1. (100) ScF3 at the fivefold site, reaction Sc* + F* + Zn(C2H5)2(g) → Sc(C2H5)* + ZnF(C2H5)(g) at a top Sc atom (originally bonded to 5 F), 1.62 nm² supercell: RPBE//r2SCAN+rVV10 (remark: not checked against measurements) reaction energy of the ligand's uptake 2.00 eV
2. β-Si3N4(0001) functionalized with NH2 at 6.0/nm² and NH at 6.0/nm², band of the wag of NH2 bonded to Hf and Si (one mode per cell) at the reacting site after the step N-H* + Hf(NMe2)4 → N-Hf(NMe2)3* + HNMe2, 1.5 nm² surface cell: DFT-PBEsol (remark: not checked against measurements; the product may have lower forms; rough, from few k-points) in-plane IR intensity per cell (x + y) 200 km/mol
3. pristine W(110), C atom (in C6H15NSi; bonded to 3 H and C; one of 3 alike) of reacted SiH3(NiPr2) (split into C6H16NSi (on W) and H (on W)), coverage = 0.88/nm2: r2SCAN on r2SCAN+rVV10 geometries (remark: other products may be lower; the hole is probably overscreened in this small cell; a charge-transfer final state, so the main line may lie higher) C Bader charge (core-hole state, incl. hole charge) -1.09 e, Bader electrons gained by the adsorbate upon core-hole creation (overestimates the charge transfer) 0.56
4. pristine monoclinic ZrO2(-111), Cl atom (in Cl4Si2; bonded to Si; Cl-Si 2.03 Å; one of 2 alike) of reacted Si2Cl6 (split into Cl4Si2 (on O and Zr) and 2 × Cl (on Zr)), coverage = 0.75/nm2: r2SCAN ΔSCF on r2SCAN+rVV10 geometries (remark: not checked against measurements; other products may be lower) Cl 2p3/2 XPS chemical shift referenced to the Cl atom bonded to Si in the free Si2Cl6 molecule -1.03 eV, Cl 2p3/2 XPS shift due to initial-state effects, relative to Si-bound Cl in Si2Cl6 vapor -0.13 eV, final-state term of ΔBE(Cl 2p3/2) vs. gas-phase Si2Cl6 (reference Cl bonded to Si) -0.90 eV
5. β-Ga2O3 (C2/m), vacancy of Ga, charge +1, spin 1, on the Ga site with 4 O at a mean 1.84 Å, about C1 symmetry, nucleus: O with 1 O at 1.31 Å and 1 Ga at 2.17 Å, 6.56 Å from the atom with the most spin: DD-PBE0 on HSE06 geometries (remark: a lower, rearranged state exists; the state is in doubt) ¹⁷O isotropic hyperfine coupling constant -26.6 MHz, axial component of the ¹⁷O hyperfine tensor, (A∥ − A_iso)/2 -50.5 MHz, quadrupolar coupling constant χ of oxygen-17 16.0 MHz, integrated spin magnetization in the atom's Voronoi volume 0.584 electrons
6. (2×1) Si(100) with H on every dimer atom, one each, etch step (*Ge)(*Si)(*SiH)SiH + HCl(g) → (*Ge)(*SiH)SiHCl + *SiH (HCl breaking the Si-Si back bond; Ge in place of one of the site's Si neighbours), 1.18 nm² supercell: transition-state theory on RPBE//r2SCAN+rVV10 (remark: r2SCAN+rVV10 missed its lab check on barriers; a higher saddle may lie on the way; other bonds change too) log10 of the rate per empty site in s⁻¹ for gas-phase reactant at 1 Torr crossing the barrier at 25 °C -24.7, log10 of the rate per empty site in s⁻¹ for gas-phase reactant at 1 Torr crossing the barrier at 250 °C -12.7, log10 of the rate per empty site in s⁻¹ for gas-phase reactant at 1 Torr crossing the barrier at 600 °C -6.2
7. IGZO (InGaZnO4) (P2/m), vacancy–tungsten complex (V_Ga–W_In), Ga and Zn ordered in rows, charge +2, spin 1, on the In site with 6 O at a mean 2.19 Å, about C1 symmetry, nucleus: Ga with 5 O at 1.82 to 2.16 Å, 2.16 Å from the atom with the most spin: r2SCAN on HSE06 geometries ⁶⁹Ga quadrupole coupling constant -14.4 MHz, integrated spin magnetization in the atom's Voronoi volume -0.007 electrons
8. aqueous cleavage of the Si-Si bond of SiH-Si under the dimer of a nine-atom cage cut from Si(100) and capped with H (a cluster model of silicon) by F⁻, 3 more waters included explicitly, 1 mol dm⁻³ etchant, proceeds directly with no adduct: PBE0-D3(BJ)/SMD//B3LYP-D4 (remark: this method missed its lab check; the change with temperature is unreliable) log10 of the per-bond transition state theory rate in s⁻¹ at 80 °C in 1 M etchant -6.8
9. La2MgCu2 intermetallic (P4/mbm), crystal structure from r2SCAN: LAK + Boltzmann transport with a constant mean free path (remark: the same calculation in r2SCAN missed its lab check) nH(295 K) from the magnitude of the mean Hall coefficient 4.26 ×10²² cm⁻³, 295 K Hall mobility per nm of MFP 0.903 cm² V⁻¹ s⁻¹
10. a Ge dangling bond (backed by three Si) near the interface of SiO2 on relaxed Si0.75Ge0.25(001), 0.5 Å into the Si0.75Ge0.25 from interface 2, total charge 0, reaction: Ge• + H2 → Ge-H + H: LC-ωPBE (remark: one path at one site in one model; the released atom ends up bonded, not free; the reactants have a lower arrangement; the same calculation in HSE06 missed its lab check) initial-state energy on the reaction path, measured from the bare neutral dangling bond and isolated H2 0.84 eV
11. rock-salt ScAs (Fm-3m), r2SCAN structure: HSE06 + Boltzmann transport with a constant mean free path (remark: not checked against measurements) transverse orbital magnetoresistance Δρ/ρ at Bλ = 100 T nm (averaged over three axes) 1.5 %, transverse orbital magnetoresistance Δρ/ρ at Bλ = 1000 T nm (averaged over three axes) 85 %, longitudinal orbital MR (three-axis average, field × mean free path = 100 T nm) 0.10 %, longitudinal orbital MR (three-axis average, field × mean free path = 1000 T nm) 1.5 %
12. a-SiO2 surface at a coverage of 4.1 Si-CH3 nm⁻², etch step (*O)3Si(CH3) + HF(g) → (*O)3SiF + CH4(g) (HF replacing CH3), initial d(Si-O) = 1.61, 1.64, 1.66 Å and d(Si-C) = 1.84 Å at the reacting Si, 1.84 Å bond broken, cell area 1.45 nm²: r2SCAN+rVV10 (remark: one patch of a glass that a learned potential made; one site of one small amorphous model) Si-F distance at the transition state (a bond that the reaction forms) 1.92 Å, C-H distance at the transition state (a bond that the reaction forms) 1.36 Å, fluorine–hydrogen separation in the transition state for the bond that breaks 1.16 Å, silicon–carbon separation in the transition state for the bond that breaks 2.11 Å, TS imag. freq. (lower limit) 850 cm⁻¹
13. amorphous In-Ga-Zn-O (In:Ga:Zn = 3:1:1), O atom (bonded to 4 In at 2.02 to 2.54 Å), sample 3, generated by quenching, no defect introduced: r2SCAN with semicore states (remark: such values missed their lab check; a learned potential made the glass) C_Q(¹⁷O) 3.81 MHz
14. CH3NH2_ad → CH3_ad + NH2_ad on NiSi(010) (Ni/Si-term., b < a < c): r2SCAN+rVV10//rev-vdW-DF2 (remark: not checked against measurements) reaction energy with each species adsorbed separately -0.98 eV
15. solid Ba(C13H25N2)2 (C13H25N2 has SMILES CC(=CC(C)=NC(C)(C)C)[N-]C(C)(C)C), P21/c phase, molecular solid, 4 formula units in each primitive cell: rev-vdW-DF2 (remark: this method missed its lab check on differences between like compounds; this functional's sublimation energies depend on the pseudopotentials) static sublimation energy without vibrational contributions 154.8 kJ/mol, heat of sublimation at 298 K (approximated as static energy − 2RT) 149.9 kJ/mol, ΔE (crystal → unrelaxed gas-phase molecules) 163.9 kJ/mol, molecular relaxation energy (gas-phase minimum minus isolated molecule at its crystal geometry) -9.0 kJ/mol
16. gas-phase dissociative electron attachment e⁻ + Mg(NH2)(OiPr) → Mg(NH2) + OiPr⁻: CCSD(T)//ωB97X-D3(BJ) (remark: not checked against measurements) reaction threshold energy from thermochemistry at 0 K 2.48 eV
17. Ag (Fm-3m), Cr on Ag's site: DFT-PBEsol on-site magnetic moment of the Cr point defect, component along the net moment of the supercell 3.76 Bohr magnetons
18. the gas-phase dissociative ionization e⁻ + SeS2 → SeS⁺ + S + 2 e⁻: ωB97M-V//ωB97X-D3(BJ) (remark: not checked against measurements; spin-contaminated) reaction threshold energy from thermochemistry at 0 K 11.38 eV
19. initially bare Si0.5Ge0.5(100), with buckled dimers (p(2×2)), after adsorbing 0.8 HF per nm², 1.23 nm² supercell: HSE06//r2SCAN+rVV10 (remark: one random arrangement of the alloy; r2SCAN+rVV10 missed its lab check on level shifts) VBM of the upper half of the slab vs. vacuum -5.54 eV, LUMO level of the upper half of the slab relative to vacuum -4.59 eV
20. clean TiN(100) surface, reaction Mo(NtBu)2(NMe2)2 → Mo(NtBu)2(NMe2)* + NMe2* (Mo(NtBu)2(NMe2)2 = bis(tert-butylimido)bis(dimethylamido)molybdenum) at a full inhibitor layer of bis(dimethylamino)dimethylsilane (bound by SiMe2(NMe2)2 → SiC4H12N* + C2H6N*; 1.1 per nm²), supercell area 1.78 nm², p_gas = 10 Pa: transition-state theory on optB88-vdW//r2SCAN+rVV10 (remark: not checked against measurements; with estimated vibrations) Arrhenius Ea of the reaction from the adsorbed state at 250 °C 1.37 eV, log10 of the first-order rate constant for reaction of the adsorbed species, in s⁻¹, at 250 °C -4.6, log10 of the forward turnover frequency in s⁻¹ at 250 °C, neglecting the reverse reaction -11.0
21. wurtzite zinc oxide (P6_3mc), nitrogen substitutional on oxygen, charge 0, spin 1/2, about Cs symmetry, nucleus: O with 4 Zn at 1.97 to 1.99 Å, 3.21 Å from the atom with the most spin, mean of 4 alike: DFT-HSE06 (remark: its structure isn't quite that of the measured centre) ¹⁷O principal hyperfine coupling constant (smallest in magnitude) -0.04 MHz, principal component of A(¹⁷O) with the second-largest magnitude 0.14 MHz, ¹⁷O A-tensor eigenvalue of largest magnitude -7.68 MHz, core-polarisation term of the isotropic ¹⁷O HFCC 1.98 MHz
22. amorphous In-Ga-Zn-O (In:Ga:Zn = 1:1:2), In atom (with a share of the trapped electrons; neighbours O at 2.19, 2.22, 2.23 and 2.42 Å; nearest metal Zn at 2.85 Å; 3.47 Å from the defect) at an O vacancy holding one H (charge -1; as H on metal; the missing O was bonded to 1 In, 1 Ga and 2 Zn; nearest metals Zn at 2.0 Å, Ga at 2.0 Å, In at 2.1 Å, Zn at 2.3 Å and Zn at 3.4 Å): r2SCAN ΔSCF (remark: not checked against measurements; a learned potential made the glass; it may ionize in a larger cell; metals trap two of the electrons, and in HSE06 such forms are almost never as stable as charge +1; without the cell's charged background, about 0.2 eV higher per unit of positive charge) In 3d binding energy relative to the average for indium in the defect-free film -0.55 eV
23. ruthenium (Ru) (P6_3/mmc), lithium diffusion by exchange with a vacancy, substitutional on the Ru site, paired with V_Ru: PBEsol on r2SCAN geometries (remark: not checked against measurements) migration barrier in all three dimensions 2.01 eV, highest transition-state energy among the impurity hops, referenced to the ground-state impurity–vacancy complex 0.65 eV, solute–vacancy binding energy (positive = attractive) 0.22 eV
24. aqueous Si-O bond rupture in the SiF3-OSi(NH2)3 cluster model of Si oxynitride with F⁻ as the etching species, 3 additional explicit water molecules, 1 M etchant, associative mechanism: LC-ωPBE-D3(BJ)/SMD//B3LYP-D4 (remark: this method missed its lab check; the change with temperature is unreliable) log10 of the per-bond transition state theory rate in s⁻¹ at 80 °C in 1 M etchant 5.0